r2SCANh gives Ru₂HfSi [Fm3̄m] a volume of 14.4 Å³/atom. r²SCAN predicts that NaZr₃N₄(011̄8) surface [R3̄m] has a work function of 2.40 eV. r²SCAN predicts that TiVMo [P3m1] has a shear modulus of 60 GPa and a Young's modulus of 161 GPa. the study of doping limits (r2SCAN+rVV10, against HSE06's band edges) gives V2O5 [Pnma] a n-type doping limit below the conduction-band bottom of -0.27 eV and a p-type doping limit above the valence-band top of 1.92 eV. r2SCAN+D4 predicts that TiNbTe₄ [P2₁/m] has a shear modulus of 20 GPa and a Young's modulus of 49 GPa. the Bethe-Salpeter equation (on r2SCAN's bands) gives RbLi₂Sc₃O₆ [P3̄m1] (gap: HSE06) a binding energy of the lowest singlet exciton by the Bethe-Salpeter equation of 0.780 eV, a height of the first bright exciton above the lowest singlet of 0.000 meV, a separation of the lowest singlet from the first that isn't dark of 0.000 meV, a total oscillator strength of the first bright exciton of 1.16 per nm³, a best-polarised oscillator strength of the first bright exciton of 1.7 per nm³ and a height of the lowest singlet exciton above the lowest triplet of 147.8 meV. r²SCAN gives Si₄O₇S₂ [C2/c] a formation energy of -2.47 eV/atom. DD-r2SCANH with spin-orbit coupling gives K₂BiInS₄ [P2/c] a calculated band gap of 2.58 eV.